Pt2Al3 in P-3m1, neutral Pt vacancy, 45-atom cell, Pt-rich by DFT (r2SCAN) → formation energy 3.36 eV
Sc3RhPd2Ga3 in P-62m, neutral H_i center, 27-atom host supercell, chemical potentials taken from the elemental phases by SevenNet-0 (machine-learned potential) → formation energy -0.26 eV
K2MgC2O6 in R-3m, Ga_Mg center, 1 out of 4 by SOGGA → net spin magnetisation per cell 0.999 μB, largest local magnetic moment (spin contribution) 0.432 μB
Hg2Mg7ZnSe2Te8 in Cm by DFT-PBEsol → average volume per atom 31.6 Å3/atom
MoP2 (100) surface in Cmc21, 7.8 Å slab by hybrid DFT (HSE06) → work function φ 4.16 eV
L12 TiCo3 in Pm-3m, Ga substituting for Co, 1 in 24 by DFT-PBEsol → electronic DOS in a window of about ±0.4 eV centered on the Fermi energy 1.270 states/eV per atom, spin polarization near the Fermi level -20.91 %, largest local magnetic moment (spin contribution) 0.581 μB
Ca3AuIn3Ge2 in P31m, neutral B_i center, 27-atom host supercell, chemical potentials taken from the elemental phases by rev-vdW-DF2 (remark: doubtful: it includes the strain energy of another functional's geometry) → formation energy 2.88 eV
BaCu2O2 in I41/amd, Re_Cu center, 1 out of 12 by r²SCAN+D3(BJ) → calculated widest DOS gap near the Fermi level E_F 0.601 eV, calculated HOMO-LUMO energy gap ΔE_HL 0.601 eV
V2WSi6 in C222, neutral W_V center, 36-atom host supercell by rev-vdW-DF2 → electronic DOS in a window of about ±0.4 eV centered on the Fermi energy 0.378 states/eV per atom
SrMg4AgZn2 in R-3m, Cd_Ag center, 25% Cd doping by r²SCAN+SOC → electronic DOS in a window of about ±0.4 eV centered on the Fermi energy 0.387 states/eV per atom
In5N2PAs2 (11-20) surface in R3m, 3.9 Å slab by hybrid DFT (HSE06) → calculated E_g (direct) 2.260 eV
Ta7Mo in I4/mmm, (100) surface, 6.9 Å film by EAM (force field) → surface energy γ 2.03 J/m²